{"formula": "slab model of the orthorhombic Pca21 Hf₀.₅Zr₀.₅O₂ (001) surface (free-standing, 6 cation layers)", "case": "polar axis c, Hf and Zr in alternate planes, 1×2 cell, with 2 × (OH⁻ added on the positive face and H⁺ added on the negative face), doped with 1 Ti for Hf per 53 Å² cell, dopants in the outermost cation layer at the polarization's negative face", "xc": "r2SCAN+rVV10", "remark": "not checked against measurements; sensitive to the arrangement of H", "change on doping in the vacuum-level step (polarization's positive face minus polarization's negative face) [eV]": -1.32}
{"formula": "slab model of the orthorhombic Pca21 ZrO₂ (001) surface (free-standing, 6 cation layers)", "case": "polar axis c, 1×2 cell, with 2 × (OH⁻ added on the positive face and H⁺ added on the negative face), doped with 2 Al for Zr and 1 O vacancy per 53 Å² cell, dopants in the outermost cation layer at the polarization's positive face", "xc": "PBEsol on r2SCAN+rVV10 geometries", "remark": "not checked against measurements; includes a lasting rearrangement of the host; sensitive to the arrangement of H", "change on doping in the vacuum-level step (polarization's positive face minus polarization's negative face) [eV]": 0.00}
{"formula": "slab model of the orthorhombic Pca21 Hf₀.₅Zr₀.₅O₂ (100) surface (free-standing, 6 cation layers)", "case": "polar axis c, Hf and Zr in alternate planes, 1×2 cell, bare, doped with 1 La for Hf and 1 interstitial H per 51 Å² cell, dopants in the middle layers", "xc": "PBEsol on r2SCAN+rVV10 geometries", "remark": "not checked against measurements; its sign can depend on which middle layer the dopants took", "change on doping in the vacuum-level step (face with the higher vacuum level before doping minus face with the lower vacuum level before doping) [eV]": -0.18}
{"formula": "slab model of the orthorhombic Pca21 HfO₂ (001) surface (free-standing, 6 cation layers)", "case": "polar axis c, 1×2 cell, with 2 × (OH⁻ added on the positive face and H⁺ added on the negative face), doped with 1 La for Hf and 1 F for O per 52 Å² cell, dopants in the middle layers", "xc": "r2SCAN+rVV10", "remark": "not checked against measurements; sensitive to the arrangement of H; its sign can depend on which middle layer the dopants took", "change on doping in the vacuum-level step (polarization's positive face minus polarization's negative face) [eV]": -1.12}
{"formula": "slab model of the orthorhombic Pca21 Hf₀.₅Zr₀.₅O₂ (100) surface (free-standing, 6 cation layers)", "case": "polar axis c, Hf and Zr in alternate planes, 1×2 cell, bare, doped with 2 Y for Hf and 1 O vacancy per 51 Å² cell, dopants in the middle layers", "xc": "LDA on r2SCAN+rVV10 geometries", "remark": "not checked against measurements; the doped film is only metastable; its sign can depend on which middle layer the dopants took", "change on doping in the vacuum-level step (face with the higher vacuum level before doping minus face with the lower vacuum level before doping) [eV]": -0.39}
{"formula": "slab model of the orthorhombic Pca21 HfO₂ (001) surface (free-standing, 6 cation layers)", "case": "polar axis c, 1×2 cell, with 2 × (OH⁻ added on the positive face and H⁺ added on the negative face), doped with 2 Dy for Hf and 1 O vacancy per 52 Å² cell, dopants in the outermost cation layer at the polarization's negative face", "xc": "LDA on r2SCAN+rVV10 geometries", "remark": "not checked against measurements; sensitive to the arrangement of H", "change on doping in the vacuum-level step (polarization's positive face minus polarization's negative face) [eV]": -0.15}
{"formula": "slab model of the orthorhombic Pca21 Hf₀.₅Zr₀.₅O₂ (001) surface (free-standing, 6 cation layers)", "case": "polar axis c, Hf and Zr in alternate planes, 1×2 cell, with 2 × (OH⁻ added on the positive face and H⁺ added on the negative face), doped with 1 Sr for Hf and 1 O vacancy per 53 Å² cell, dopants in the middle layers", "xc": "r2SCAN on r2SCAN+rVV10 geometries", "remark": "not checked against measurements; the doped film is only metastable; sensitive to the arrangement of H; its sign can depend on which middle layer the dopants took", "change on doping in the vacuum-level step (polarization's positive face minus polarization's negative face) [eV]": -0.41}
{"formula": "slab model of the orthorhombic Pca21 Hf₀.₅Zr₀.₅O₂ (001) surface (free-standing, 6 cation layers)", "case": "polar axis c, Hf and Zr in alternate planes, 1×2 cell, with 2 × (OH⁻ added on the positive face and H⁺ added on the negative face), doped with 2 N for O and 1 O vacancy per 53 Å² cell, dopants in the middle layers", "xc": "r2SCAN+rVV10", "remark": "not checked against measurements; includes the doped film's leaving its phase; sensitive to the arrangement of H; its sign can depend on which middle layer the dopants took", "change on doping in the vacuum-level step (polarization's positive face minus polarization's negative face) [eV]": -1.82}
{"formula": "slab model of the orthorhombic Pca21 HfO₂ (001) surface (free-standing, 6 cation layers)", "case": "polar axis c, 1×2 cell, with 2 × (OH⁻ added on the positive face and H⁺ added on the negative face), doped with 2 Nd for Hf and 1 O vacancy per 52 Å² cell, dopants in the outermost cation layer at the polarization's negative face", "xc": "LDA on r2SCAN+rVV10 geometries", "remark": "not checked against measurements; sensitive to the arrangement of H", "change on doping in the vacuum-level step (polarization's positive face minus polarization's negative face) [eV]": 0.30}
{"formula": "slab model of the orthorhombic Pca21 HfO₂ (001) surface (free-standing, 6 cation layers)", "case": "polar axis c, 1×2 cell, with 2 × (OH⁻ added on the positive face and H⁺ added on the negative face), doped with 1 Ta for Hf and 1 N for O per 52 Å² cell, dopants in the middle layers", "xc": "r2SCAN+rVV10", "remark": "not checked against measurements; sensitive to the arrangement of H; its sign can depend on which middle layer the dopants took", "change on doping in the vacuum-level step (polarization's positive face minus polarization's negative face) [eV]": -0.12}
{"formula": "slab model of the orthorhombic Pca21 Hf₀.₅Zr₀.₅O₂ (001) surface (free-standing, 6 cation layers)", "case": "polar axis c, Hf and Zr in alternate planes, 1×2 cell, with 2 × (OH⁻ added on the positive face and H⁺ added on the negative face), doped with 2 Gd for Hf and 1 O vacancy per 53 Å² cell, dopants in the middle layers", "xc": "PBEsol on r2SCAN+rVV10 geometries", "remark": "not checked against measurements; the doped film is only metastable; sensitive to the arrangement of H; its sign can depend on which middle layer the dopants took", "change on doping in the vacuum-level step (polarization's positive face minus polarization's negative face) [eV]": 0.19}
{"formula": "slab model of the orthorhombic Pca21 Hf₀.₅Zr₀.₅O₂ (001) surface (free-standing, 6 cation layers)", "case": "polar axis c, Hf and Zr in alternate planes, 1×2 cell, with 2 × (OH⁻ added on the positive face and H⁺ added on the negative face), doped with 1 Ge for Hf per 53 Å² cell, dopants in the outermost cation layer at the polarization's positive face", "xc": "r2SCAN on r2SCAN+rVV10 geometries", "remark": "not checked against measurements; sensitive to the arrangement of H", "change on doping in the vacuum-level step (polarization's positive face minus polarization's negative face) [eV]": -0.05}